According to r2SCAN+rVV10, the band of the O-H stretch of weakly hydrogen-bonded OH bonded to Si (the higher in wavenumber of 2 such; 4 modes per cell) on (101) surface of α-cristobalite SiO2 with 4.9 Q³ silanols/nm² (1.6 nm² supercell) (remark: not checked against measurements) has an IR intensity per cell with the field normal to the surface of 14 km/mol.